crystal & space group & system & functional & result \\
\hline
YSi2 & P6/mmm & +2.4% shear strain between [0001] and [1-100] & DFT (PBEsol) & lowest optical phonon at the zone centre (negative if imaginary) 140.1 cm⁻¹ \\
KHBr$_2$ & R$\bar{3}$m & on the lattice of KHCl2 & r2SCAN+D3(BJ) & lowest optical phonon at the zone centre (negative if imaginary) 79.68 cm⁻¹; mean electronic relative permittivity 2.531; long-wavelength refractive index (mean over directions) 1.591; birefringence (extraordinary less ordinary index) 0.266 \\
Sr2AuAl & R3m & - & DFT (PBEsol) & lowest optical phonon at the zone centre (negative if imaginary) 74.60 cm⁻¹ \\
NbPd$_6$Sn & P4/mmm & - & MACE-MPA-0 (machine-learned potential) & lowest optical phonon at the zone centre (negative if imaginary) 85.70 cm⁻¹ \\
ZrNiCuAl & F$\bar{4}$3m & +1.5% biaxial strain in the (001) plane & EAM (force field) & lowest optical phonon at the zone centre (negative if imaginary) 160.8 cm⁻¹ \\
TiRh$_4$ & I4/mmm & - & HSE06 hybrid DFT & lowest optical phonon at the zone centre (negative if imaginary) 22.00 cm⁻¹ \\
CuAu$_2$Zn & P4/mmm & - & MACE-MPA-0 (machine-learned potential) & lowest optical phonon at the zone centre (negative if imaginary) 62.79 cm⁻¹ \\
V$_2$MoIr & P4/mmm & - & DFT (PBEsol) & lowest optical phonon at the zone centre (negative if imaginary) 102.3 cm⁻¹ \\
ZrCoZnIn & F$\bar{4}$3m & - & DFT (PBEsol) & lowest optical phonon at the zone centre (negative if imaginary) 125.2 cm⁻¹ \\
GaWCN & P3m1 & - & DFT (PBEsol) & lowest optical phonon at the zone centre (negative if imaginary) 97.22 cm⁻¹ \\
BiYO$_3$ & R$\bar{3}$ & - & HSE06+D3(BJ) & lowest optical phonon at the zone centre (negative if imaginary) 116.0 cm⁻¹ \\
Mg3CdO4 & C2/m & - & MACE-MPA-0 (machine-learned potential) & lowest optical phonon at the zone centre (negative if imaginary) 137.6 cm⁻¹ \\